DFT results

Formula  Symmetry  Case  Functional  Integrated p spin density inside the atomic PAW sphere [electrons]
monoclinic HfO2  P21/c  C incorporated on the O sublattice complexed with Sc incorporated on the Hf sublattice (C(O)–Sc(Hf)), charge +2, spin 1/2, on the O site with 3 Hf at a mean 2.08 Å, about C1 symmetry, nucleus: O with 1 C at 1.42 Å and 3 Hf at 2.20 to 2.56 Å, 1.42 Å from the atom with the most spin  HSE06 hybrid DFT  0.052
monoclinic ZrO2  -  Cr incorporated on the Zr sublattice (Cr(Zr)), charge -1, spin 3/2, about C1 symmetry, nucleus: O with 1 Cr at 1.93 Å and 2 Zr at 2.02 to 2.14 Å, 1.93 Å from the atom with the most spin  HSE06 hybrid DFT  -0.001
low quartz (SiO2)  -  Ga incorporated on the Si sublattice complexed with Ga incorporated on the Si sublattice (Ga(Si)–Ga(Si)), charge -1, spin 1/2, about C1 symmetry, nucleus: O with 2 Ga at 1.90 to 1.92 Å, with the most spin  HSE06 hybrid DFT  0.737
theta-Al2O3  -  N incorporated on the O sublattice complexed with a missing Al atom (N(O)–v(Al)), charge +1, spin 1/2, on the Al site with 4 O at a mean 1.77 Å and the O site with 3 Al at a mean 1.83 Å, about C1 symmetry, nucleus: O with 4 Al at 1.87 to 2.00 Å, 2.34 Å from the atom with the most spin  HSE06 hybrid DFT  0.019